{"compound": "orthorhombic BaAu", "space_group": "#62", "method": "DFT (r2SCAN)", "principal component of the electric field gradient at the gold site [×10²¹ V/m²]": 11.4, "EFG asymmetry parameter η at the Au site": 0.77}
{"compound": "melt-quenched amorphous Ta–O (28.6 at.% Ta and 71.4 at.% O)", "system": "Co_i center, mean over sites", "method": "hybrid DFT (HSE06)", "remark": "this method missed its lab check; a learned potential made the glass; often inside a band", "vertical trap level above the valence band edge for q = +2 → +3 [eV]": 0.00, "EC − Et, vertical transition +2 → +3 [eV]": 4.88}
{"compound": "rhombohedral SrMgPtAg", "space_group": "#160", "method": "DFT (r2SCAN)", "principal component of the electric field gradient at the platinum site [×10²¹ V/m²]": 11.4, "EFG asymmetry parameter η at the Pt site": 0.00}
{"compound": "orthorhombic Y2Co2Sn", "space_group": "#65", "method": "r2SCAN+SOC", "anisotropy constant K [MJ/m³]": 0.66, "MCA energy [meV per magnetic atom]": 0.21}
{"compound": "hexagonal BaSi3", "space_group": "#194", "method": "DFT (r2SCAN)", "luminous transmittance of a 10 nm thick film [%]": 25}
{"compound": "orthorhombic KCuUTe3", "space_group": "#63", "method": "r2SCAN+rVV10 shifted to the HSE06 gap", "linear absorption coefficient (direct transitions, 589 nm) [per μm]": 6.8}
{"compound": "Y2MgAu2", "space_group": "P4/mbm", "system": "197Au Mössbauer spectrum", "method": "DFT (r2SCAN)", "quadrupole splitting ΔEQ of Au [mm/s]": 2.18, "principal component of the electric field gradient at the gold site [×10²¹ V/m²]": 20.5, "EFG asymmetry parameter η at the Au site": 0.14}
{"compound": "R-3m Ba3As2O8(0001) on top of I-42d SiO2(101)", "method": "r2SCAN+rVV10", "work per unit area to separate the interface into two free surfaces [J/m²]": 0.14, "shortest interfacial contact distance [angstrom]": 2.87, "dipole-induced potential shift at the interface [eV]": 0.03}
{"compound": "ZnAu2I4", "space_group": "I-42m", "system": "197Au Mössbauer spectrum", "method": "r2SCAN+rVV10", "quadrupole splitting ΔEQ of Au [mm/s]": -0.13, "principal component of the electric field gradient at the gold site [×10²¹ V/m²]": -1.23, "EFG asymmetry parameter η at the Au site": 0.00}
{"compound": "CoAuS2", "space_group": "R-3m", "method": "DFT (r2SCAN)", "principal component of the electric field gradient at the gold site [×10²¹ V/m²]": -45.6, "EFG asymmetry parameter η at the Au site": 0.00}
{"compound": "orthorhombic W3Fe", "space_group": "#65", "method": "r2SCAN+SOC", "anisotropy constant K [MJ/m³]": 0.55, "MCA energy [meV per magnetic atom]": 0.21}
{"compound": "Ti6AuAl5", "space_group": "P2/m", "system": "197Au Mössbauer spectrum", "method": "DFT (r2SCAN)", "quadrupole splitting ΔEQ of Au [mm/s]": -2.95, "principal component of the electric field gradient at the gold site [×10²¹ V/m²]": -27.8, "EFG asymmetry parameter η at the Au site": 0.02}